Mg2HfTiRh4 (P4/mmm) by r2SCAN → ΔEf -0.9 eV/atom
NaFeW₂O₈ (P2/c, #13) by r²SCAN+U → ΔEf -2.1 eV/atom
YMnGe3 (P63/mmc) by r2SCAN → ΔEf -0.4 eV/atom
Ti₄Fe₄Si₇ (I4/mmm, #139) by r2SCAN → ΔEf -0.6 eV/atom